Calculated properties

| crystal | symmetry | functional | L* (CIELAB colour) | CIELAB a* | CIE 1976 b* coordinate | CIELAB chroma C* |
|---|---|---|---|---|---|---|
| ordered Hf₀.₅Ti₀.₅As | R3m, no. 160 | r2SCAN meta-GGA | 73 | 2 | -4 | 4 |
| MoW₆Nb | P4/mmm, no. 123 | r2SCAN meta-GGA | 80 | 1 | 3 | 3 |
| In₂Pt₄LaCa | P6̄m2, no. 187 | r2SCAN meta-GGA | 76 | 2 | 2 | 3 |
| HfYBa₂O₆ | Fm3̄m, no. 225 | r2SCAN meta-GGA | 32 | 1 | -5 | 5 |
| Pd₁₂Mg₃Sb | P4/mmm, no. 123 | r2SCAN meta-GGA | 82 | 1 | -1 | 1 |
| Cu₂SiSe₃ | Imm2, no. 44 | r2SCAN meta-GGA | 62 | -3 | -1 | 3 |
| Au₇Ag₂Pd₂ | Immm, no. 71 | r2SCAN meta-GGA | 81 | -1 | 6 | 6 |
| CaPdGa2Si | Cmcm | r2SCAN meta-GGA | 77 | 1 | 0.00 | 1 |
| Ti3Ru2Pt | P4/mmm | r2SCAN meta-GGA | 77 | 1 | -3 | 3 |
| La3ZrN4 | Cmmm | r2SCAN meta-GGA | 53 | -4 | -4 | 6 |
| La2RuIrIn4 | Amm2 | r2SCAN meta-GGA | 76 | 0.00 | 1 | 1 |
| AuAg₅Sr₆ | Cmmm, no. 65 | r2SCAN meta-GGA | 71 | -2 | -11 | 11 |